Formula	Space group	Case	Functional	Remark	Result
amorphous In-Ga-Zn oxide (In:Ga:Zn = 1:3:6)	-	O atom (neighbours Ga at 1.86 Å (which has 4 O), Zn at 1.92 Å (3 O), Zn at 2.13 Å (4 O), In at 2.29 Å (6 O); 2.5 Å from the defect) at an O vacancy (charge +2; the missing O was bonded to 1 Ga and 3 Zn; nearest metals Zn at 2.2 Å, Ga at 2.5 Å, Zn at 2.6 Å, Zn at 2.7 Å and Zn at 3.4 Å), 1 eV broadening, energy scale calibrated to ZnO's measured peak	r2SCAN with half a core hole	not checked against measurements; a learned potential made the glass	oxygen K-edge photoabsorption cross section at peak 1 of 3 1.48 Mb; O K-edge absorption cross section at the 2nd of 3 peaks 0.80 Mb; O K-edge NEXAFS cross section at the 3rd of 3 maxima 0.63 Mb
adsorbed C₂H₆ on Mo(111)	-	-	r2SCAN+rVV10//rev-vdW-DF2	the same calculation in rev-vdW-DF2 missed its lab check on binding energies	harmonic free energy of adsorption at 10 Pa and 200 °C 0.59 eV; harmonic free energy of adsorption at 10 Pa and 300 °C 0.79 eV; harmonic free energy of adsorption at 10 Pa and 400 °C 0.99 eV
a-InGaZnO₄ model prepared by cooling at 3 K/ps	-	O atom (bonded to 2 In and 2 Ga at 1.86 to 2.40 Å), defect-free quenched configuration #4	r2SCAN with semicore states	such values missed their lab check; a learned potential made the glass	¹⁷O quadrupole coupling C_Q (eQV_zz/h) 4.44 MHz
amorphous indium zinc oxide with an atomic In:Zn ratio of 2:1	-	O atom (bonded to 3 In and 1 Zn; 3.57 Å from the defect) at interstitial H (charge +1; as a hydroxyl; nearest metals In at 2.6 Å, Zn at 2.6 Å, In at 2.7 Å, In at 3.1 Å and In at 3.2 Å)	LAK on r2SCAN geometries	such values missed their lab check; a learned potential made the glass; includes a lasting rearrangement of the glass	¹⁷O quadrupole coupling C_Q (eQV_zz/h) 2.53 MHz
cubic NiSi₂	Fm3̄m	exchange of a host Ni atom with a neighboring Ni vacancy, hop length 3.81 Å, hop vector (0, 0.5, 0.5) in units of the lattice vectors a, b, c	RPBE	not checked against measurements; the real crystal may never be dilute in its defects; may depend on the cell's size; the jump passes through an intermediate minimum	migration barrier 2.83 eV
Si₂₇C₁₈O₄₅H₅₄ model of organosilicate glass (SiCOH) with a methyl-to-silicon ratio of 2:3	-	one HF molecule, closest guest–host pair H···O at 2.08 Å, in one cell's bottleneck centred 1.94 Å from the nearest atom of the glass without the guest	r2SCAN on r2SCAN+rVV10 geometries	not checked against measurements; the glass is a bond-switching model; one of the path's saddles is unconfirmed, so the barrier may be too low; a lower path may be missing	E_TS − E_gas for permeation (TS: highest point of the easiest path through the glass, gas: free-gas reference state) -0.08 eV; migration barrier from the lowest-energy site to the highest saddle point on the most favorable path through the glass 0.38 eV
amorphous SiO2 with 4.1 OH per nm²	-	reaction O-H* + BCl3 → O-BCl2* + HCl, 1.45 nm² cell, gas at 10 Pa	transition-state theory on rev-vdW-DF2//r2SCAN+rVV10	this method missed its lab check on sticking probabilities; one patch of a glass that a learned potential made; the slab has a lower form	Arrhenius parameter E_a for the rate constant from the adsorbed state at 250 °C 0.27 eV; base-10 logarithm of the unimolecular rate constant from the adsorbed state in s⁻¹ at 250 °C 10.5; log10 k_r (reverse reaction, k_r in s⁻¹) at 250 °C 8.5; log10 of the reaction probability at 250 °C -0.6
amorphous indium gallium oxide with an atomic In:Ga ratio of 3:1	-	O atom (bonded to 4 In; to 3 In without the defect; 3.33 Å from the defect) at an O vacancy (charge +2; the missing O was bonded to 3 In and 1 Ga; nearest metals In at 2.4 Å, In at 2.4 Å, In at 2.7 Å, Ga at 3.0 Å and Ga at 3.5 Å)	LAK on r2SCAN geometries	such values missed their lab check; a learned potential made the glass; includes a lasting rearrangement of the glass; the sign means little, as η is near 1	¹⁷O quadrupole coupling C_Q (eQV_zz/h) -2.65 MHz